crystal, system, functional, remark, activation energy from the adsorbed state [eV], saddle-point energy relative to the separated reactants [eV], "Eb,rev referenced to the adsorbed products [eV]", "maximum uphill energy along the full pathway through desorption, from any state to any later one [eV]"
"OH-terminated α-cristobalite SiO2(101), 4.9 single SiOH/nm²", "reaction O-Hf(NEtMe)3* + H2S → O-Hf(NEtMe)2(SH)* + HNEtMe (co-reactant's ligand exchange; following O-H* + Hf(NEtMe)4 → O-Hf(NEtMe)3* + HNEtMe; the grafted Hf is bonded to one O and one OH of the surface), surface cell area 1.63 nm²", rev-vdW-DF2//r2SCAN+rVV10, r2SCAN+rVV10 missed its lab check on barriers; a lower path may exist; the saddle may be that of another motion, 0.42, -0.03, 0.54, 0.42